DFT results

| Compound | Space group | Method | Result |
|---|---|---|---|
| TaPdAl | I4mm | r2SCAN | bulk modulus K 190 GPa |
| SrThP2 | #166 | r2SCAN+rVV10 | E_f -1.6 eV/atom |
| BaCaGa2Al2 | #164 | r2SCAN | E_f -0.4 eV/atom |
| Co2NiZnN | #123 | r2SCAN | E_f -0.1 eV/atom |